## the reaction Al(CH3CH(CH2)CH3)2* + NiCl2* → Al(CH3CH(CH2)CH3)2Cl* + NiCl* on Al-terminated NiAl(100)
r²SCAN+rVV10//rev-vdW-DF2 results
remark: this method puts whole depositions too far uphill
reaction energy relative to isolated adsorbed species, without coadsorbate interactions: 0.19 eV

## reaction RuH2(PF3)4(g) + AlH(CH3)2(g) → RuAl(s) + 4 PF3(g) + 1/2 H2(g) + 2 CH4(g)
ωB97M(2) with measured sublimation enthalpies and rev-vdW-DF2's formation energy of the solid results
remark: the same calculation in ωB97M-V missed its lab check
Δ_rH(298 K): -0.25 eV

## non-crystalline In-Ga oxide of metal composition In:Ga = 1:1, O atom (of a hydroxyl; neighbours Ga at 1.94 Å (which has 5 O), In at 2.32 Å (6 O), In at 2.59 Å (5 O); H at 0.970 Å; 0.97 Å from the defect) at interstitial H (charge -1; as a hydroxyl; nearest metals Ga at 2.3 Å, Ga at 2.6 Å, In at 2.6 Å, In at 2.9 Å and Ga at 3.1 Å)
HSE06 on r²SCAN geometries results
remark: such values missed their lab check; a learned potential made the glass; metals trap two of the electrons, and in HSE06 such forms are almost never as stable as charge +1; includes a lasting rearrangement of the glass
¹⁷O quadrupolar coupling constant C_Q: -6.12 MHz
electric-field-gradient (EFG) asymmetry η: 0.24

## non-crystalline Ga-Zn oxide of metal composition Ga:Zn = 1:1, Zn atom (bonded to 5 O at 1.98 to 2.23 Å), defect-free, quenched sample 3
r²SCAN with semicore states results
remark: such values missed their lab check; a learned potential made the glass; the sign means little, as η is near 1
C_Q(⁶⁷Zn): -10.1 MHz

## the product complex of the gas-phase ligand exchange BHCl2 + AlH3 → BH2Cl + AlH2Cl, singlet
ωB97X-D3(BJ) results
scissile B–Cl bond distance: 3.76 Å
Mayer bond index of the B-Cl bond that the reaction cleaves: 0.00
scissile Al–H bond distance: 3.19 Å
Mayer bond index of the Al-H bond that the reaction cleaves: 0.00
d(B–H) for the bond formed by the reaction: 1.19 Å
B-H MBO (bond formed on reaction): 0.99

## reaction Si₃H₈* + Cl* → SiH₃SiH₂SiH₂* + HCl* on Ni/Si-terminated NiSi(111) precovered with 6.9 Cl per nm², 1.16 nm² cell
harmonic transition-state theory on r²SCAN+rVV10//rev-vdW-DF2 results
remark: the same calculation in rev-vdW-DF2 missed its lab check on clean surfaces' barriers; the surface itself rearranges
log10 of the reverse rate constant in s⁻¹ at 300 °C, per site at unit coverages: 5.2

## gas-phase ligand exchange between SiH₂(OCH₃)₂ and AlH₃ to form SiH₃OCH₃ and AlH₂(CH₃O)
r²SCAN-D4//ωB97X-D3(BJ) results
remark: not checked against measurements; the saddle lies below the separated products
298 K activation enthalpy for the singlet channel measured from the separated-reactant asymptote: -61.9 kJ/mol

## α-quartz SiO2(10-10) with 7.6 vicinal silanols per nm², after replacing 7.6 OH per nm² by Cl, reaction OH(surface) + HCl(g) → Cl(surface) + H2O(g), 1.31 nm² cell
r²SCAN+rVV10 results
remark: not checked against measurements
integral reaction energy at this coverage, averaged from zero coverage: 0.42 eV
mean differential reaction energy over the coverage step from 5.4 per nm² to this coverage: 0.40 eV